* a single Cl adatom on Ni(111): RPBE closest Ni separation at the diffusion saddle point (lowest-barrier hop) 2.28 angstrom, transition-state height above the clean surface's topmost atom, for the lowest-barrier hop 1.95 angstrom, Bader charge at the transition state of the lowest-barrier hop -0.50 e, magnitude of the Hirshfeld atomic spin population N↑ − N↓ of the adatom at the easiest hop's saddle point 0.06 μB